First-principles data

Within BLYP, tetragonal GaPd2Mg (space group P4/mmm, tetragonal) is found to have a DOS within ~0.2 eV of EF of 0.446 states/eV per atom and an average electron speed at the Fermi level of 6.358 10⁵ m/s. hexagonal Hf4AsC2S (space group P-6m2, hexagonal) was studied in PBEsol, where its DOS within ~0.2 eV of EF equals 0.330 states/eV per atom, its Hill-averaged shear modulus GH equals 123.2 GPa, its E_VRH equals 302.4 GPa, its c11 equals 311.2 GPa, its c12 equals 98.77 GPa and its c13 equals 128.8 GPa. LuOs2Al2B (space group P4/mmm) was studied in HSE06, where its DOS within ~0.2 eV of EF equals 0.259 states/eV per atom, its Hill-averaged shear modulus GH equals 105.0 GPa, its E_VRH equals 262.9 GPa, its c11 equals 434.7 GPa, its c12 equals 97.42 GPa and its c13 equals 63.80 GPa. Within r2SCAN+rVV10, cubic NbW (space group Fd-3m, cubic) (fixed TaNb cell) is found to have a DOS within ~0.2 eV of EF of 0.789 states/eV per atom and an average electron speed at the Fermi level of 6.139 10⁵ m/s. tetragonal Mn2NbHf (space group P4/mmm, tetragonal) was studied in LDA, where its DOS within ~0.2 eV of EF equals 0.892 states/eV per atom, its average electron speed at the Fermi level equals 3.350 10⁵ m/s and its largest single-site spin moment (m_max) equals 0.000 Bohr magnetons. cubic Mn4TiSc (space group F-43m, cubic) was studied in r²SCAN (remark: doubtful), where its DOS within ~0.2 eV of EF equals 1.025 states/eV per atom, its degree of spin polarisation around EF equals -58.04 % and its largest single-site spin moment (m_max) equals 3.518 Bohr magnetons. Zr2Ga (space group I4/mmm) was studied in r²SCAN, where its DOS within ~0.2 eV of EF equals 0.808 states/eV per atom, its average electron speed at the Fermi level equals 3.795 10⁵ m/s, its orientationally averaged unscreened plasma frequency equals 4.464 eV, its Drude plasma frequency for light polarized in the basal plane equals 4.777 eV, its unscreened plasma frequency along c equals 3.761 eV and its ⟨ρλ⟩ (orientational average) equals 13.49 10⁻¹⁶ Ω m². Within MGGAC, AlZrIn6 (space group P4/mmm) (on the lattice of MgZrIn6) is found to have a DOS within ~0.2 eV of EF of 0.355 states/eV per atom. Within PBEsol, WC-type ZrS is found to have a DOS within ~0.2 eV of EF of 0.130 states/eV per atom. Within PBEsol, rhombohedral Ga2InTe2 (space group R3m, rhombohedral) is found to have a DOS within ~0.2 eV of EF of 0.319 states/eV per atom, a Hill-averaged shear modulus GH of 24.05 GPa, an E_VRH of 60.65 GPa, a c11 of 72.26 GPa, a c12 of 26.96 GPa and a c13 of 28.59 GPa. β-MoGe2 (space group I4/mmm, tetragonal) (under uniaxial strain of +0.8% in the [001] direction) was studied in OFR2, where its DOS within ~0.2 eV of EF equals 0.221 states/eV per atom, its average electron speed at the Fermi level equals 3.943 10⁵ m/s, its energy relative to the unstrained structure equals 1.201 meV/atom and its σ (uniaxial, tension positive) equals 2.480 GPa. Within HSE06, Sr2MgAlIn2 (space group Cm) (+2.25% uniaxial strain along [010]) is found to have a DOS within ~0.2 eV of EF of 0.350 states/eV per atom, an energy relative to the unstrained structure of 3.069 meV/atom and a σ (uniaxial, tension positive) of 1.306 GPa. monoclinic MoZrS4 (space group Cm, monoclinic) was studied in r2SCAN+D3(BJ), where its DOS within ~0.2 eV of EF equals 0.542 states/eV per atom. Within LDA, hexagonal Al3NiIr2Ti3 (space group P-62m, hexagonal) (under biaxial strain of +1.5% in the (0001) plane) is found to have a DOS within ~0.2 eV of EF of 0.480 states/eV per atom, an energy relative to the unstrained structure of 6.569 meV/atom and a mean in-plane stress σ∥ (positive = tensile) of 4.763 GPa. tetragonal CdZrMg (space group P4/nmm, tetragonal) was studied in r2SCAN-L, where its DOS within ~0.2 eV of EF equals 0.588 states/eV per atom. Within LAK, hexagonal Zr2S (space group P6_3/mmc, hexagonal) is found to have a DOS within ~0.2 eV of EF of 0.387 states/eV per atom. hexagonal AuCaSb (space group P6_3mc, hexagonal) was studied in optB86b-vdW, where its DOS within ~0.2 eV of EF equals 0.080 states/eV per atom. cubic AgPtTa6 (space group Pm-3, cubic) was studied in optB88-vdW (remark: doubtful: the average over energy may be far from the value at the Fermi level itself, and can even change the other way), where its DOS within ~0.2 eV of EF equals 1.149 states/eV per atom. Within r2SCAN+SOC, tetragonal NiPd2Ta (space group P4/mmm, tetragonal) is found to have a DOS within ~0.2 eV of EF of 1.178 states/eV per atom, a largest single-site spin moment (m_max) of 0.299 Bohr magnetons and a maximum absolute site-resolved orbital moment m_orb of 0.085 Bohr magnetons. trigonal ZrHfSe3Te (space group P3m1, trigonal) (under uniaxial strain of -2.25% in the [1-100] direction) was studied in N12-SX, where its DOS within ~0.2 eV of EF equals 0.112 states/eV per atom. Within HSE12s, tetragonal GaTaHf (space group P4/nmm, tetragonal) is found to have a DOS within ~0.2 eV of EF of 0.572 states/eV per atom. Within LDA, orthorhombic TiWSiN (space group Pmm2, orthorhombic) is found to have a DOS within ~0.2 eV of EF of 0.361 states/eV per atom and an average electron speed at the Fermi level of 4.095 10⁵ m/s. orthorhombic NiMo3Nb4 (space group Pmmm, orthorhombic) was studied in PBEsol, where its DOS within ~0.2 eV of EF equals 0.933 states/eV per atom, its Hill-averaged shear modulus GH equals 75.31 GPa, its E_VRH equals 203.1 GPa, its Poisson's ratio (Voigt–Reuss–Hill average) equals 0.348, its longitudinal sound speed in the polycrystalline material equals 5.854 km/s and its transverse wave speed cT in a polycrystalline solid equals 2.826 km/s. hexagonal ordered Mo0.75W0.25N (space group P-6m2, hexagonal) was studied in AM05, where its DOS within ~0.2 eV of EF equals 0.518 states/eV per atom. hexagonal Be2Hf (space group P6/mmm, hexagonal) was studied in r2SCAN+SOC, where its DOS within ~0.2 eV of EF equals 0.489 states/eV per atom and its average electron speed at the Fermi level equals 5.477 10⁵ m/s. Within r²SCAN, NiPdIn4 (space group P4/mmm) is found to have a DOS within ~0.2 eV of EF of 0.413 states/eV per atom, an orientationally averaged unscreened plasma frequency of 7.359 eV, a Drude plasma frequency for light polarized in the basal plane of 7.590 eV, an unscreened plasma frequency along c of 6.875 eV, a ⟨ρλ⟩ (orientational average) of 9.681 10⁻¹⁶ Ω m² and an in-plane ρλ product of 9.114 10⁻¹⁶ Ω m². hexagonal GaZnBa (space group P6_3/mmc, hexagonal) was studied in MS2, where its DOS within ~0.2 eV of EF equals 0.828 states/eV per atom. Sc2GaC (space group R3m) (on the lattice of Ti2GaC) was studied in r²SCAN, where its DOS within ~0.2 eV of EF equals 0.530 states/eV per atom, its average electron speed at the Fermi level equals 3.594 10⁵ m/s, its orientationally averaged unscreened plasma frequency equals 4.282 eV, its Drude plasma frequency for light polarized in the basal plane equals 4.903 eV, its unscreened plasma frequency along c equals 2.634 eV and its ⟨ρλ⟩ (orientational average) equals 13.91 10⁻¹⁶ Ω m². Within MS-B86bl, MgPd5P (space group P4/mmm) is found to have a DOS within ~0.2 eV of EF of 0.363 states/eV per atom. tetragonal Mo2TiZrSi2 (space group P4mm, tetragonal) was studied in WC, where its DOS within ~0.2 eV of EF equals 0.664 states/eV per atom. LuRu3B (space group Pm-3m) was studied in MS2, where its DOS within ~0.2 eV of EF equals 1.147 states/eV per atom. Within r²SCAN, tetragonal Al5Pt4Cu (space group P4/m, tetragonal) is found to have a DOS within ~0.2 eV of EF of 0.298 states/eV per atom.